| Compound | Space group | Case | Functional | Bulk modulus [GPa] |
|---|---|---|---|---|
| GaBiTe2 | R-3m | - | MACE-MPA-0 (machine-learned potential) | 30 |
| titanium indium oxide Ti$_{4}$InO$_{3}$ | P6$_{3}$/mmc | fixed Ti$_{4}$InN$_{3}$ cell | DFT-PBEsol | 192 |